Simulation summary

- GaInAl2N4 (C2/m), +0.75% uniaxial strain along [001]: r²SCAN energy relative to the unstrained cell 0.533 meV/atom, uniaxial stress, positive in tension 2.475 GPa
- NbMoTi2O8 (C222), -4.5% biaxial strain in the (001) plane: PET-OMat-S (machine-learned potential) energy relative to the unstrained cell 26.86 meV/atom, mean in-plane stress, positive in tension -7.418 GPa
- Ge6Se5Te (C2/m), +1% uniaxial strain along [010]: MACE-MPA-0 (machine-learned potential) energy relative to the unstrained cell 0.388 meV/atom, uniaxial stress, positive in tension 0.523 GPa
- Ta2Co (I4/mcm), +0.8% uniaxial strain along [001]: GGA-PBEsol energy relative to the unstrained cell 0.925 meV/atom, uniaxial stress, positive in tension 2.477 GPa